Relaxed structures from a DFT study of the aqueous cleavage of the Zr-N bond of ZrF3-NH2 (a cluster model of the oxidised surface of a nitride of Zr) by HCl; 3 further explicit waters, its parts already together

They can include metastable forms and fragments. Learned potentials proposed many of the starting structures.

The reactants' complex (1 Cl, 3 F, 9 H, 1 N, 3 O and 1 Zr atoms, singlet), relaxed in B3LYP-D4 in a continuum of water:
18
pbc="F F F"
F 0.863 -1.895 0.633
Zr -0.329 -0.444 0.021
F -0.949 -0.598 -1.848
F -1.703 0.091 1.335
N -1.754 -2.3 0.074
Cl 2.282 3.004 -0.11
O 1.676 0.058 -1.061
O 0.891 0.761 1.606
O -0.589 1.783 -0.635
H -2.708 -2.055 -0.207
H -1.438 -3.04 -0.56
H -0.838 1.887 -1.569
H 2.017 0.978 -0.921
H -1.816 -2.714 1.009
H 1.442 1.505 1.254
H 0.339 1.15 2.305
H 0.203 2.362 -0.505
H 2.411 -0.532 -0.821

The products' complex (1 Cl, 3 F, 9 H, 1 N, 3 O and 1 Zr atoms, singlet), relaxed in B3LYP-D4 in a continuum of water:
18
pbc="F F F"
F 3.136 1.154 -0.006
Zr 1.311 1.275 0.816
F -0.709 1.197 1.153
F 1.113 3.15 0.149
N -2.101 -1.04 0.433
Cl 1.292 -1.268 1.144
O 0.598 0.775 -1.333
O 1.848 1.695 2.639
O -0.591 -1.568 -1.932
H 0.192 -0.096 -1.587
H -3.102 -0.89 0.269
H -1.634 -1.327 -0.452
H 1.175 1.035 -2.068
H 0.004 -2.335 -1.89
H -1.98 -1.776 1.137
H 2.129 1.801 3.553
H -1.024 -1.624 -2.799
H -1.655 -0.159 0.772

An intermediate (1 Cl, 3 F, 9 H, 1 N, 3 O and 1 Zr atoms, singlet), relaxed in B3LYP-D4 in a continuum of water:
18
pbc="F F F"
F 2.499 -1.977 1.157
Zr 1.793 -0.313 0.389
F 0.198 -0.177 1.597
F 2.931 -0.326 -1.23
N 0.363 -1.743 -0.816
Cl 3.189 1.23 1.725
O -1.788 1.808 -0.628
O 0.743 1.298 -0.713
O -2.443 -0.298 0.957
H -0.314 -1.223 -1.382
H 0.875 -2.356 -1.457
H -0.18 -2.352 -0.197
H -2.151 1.096 -0.039
H -1.985 2.643 -0.176
H 1.08 1.617 -1.565
H -0.249 1.53 -0.666
H -3.022 -0.119 1.714
H -1.536 -0.337 1.328
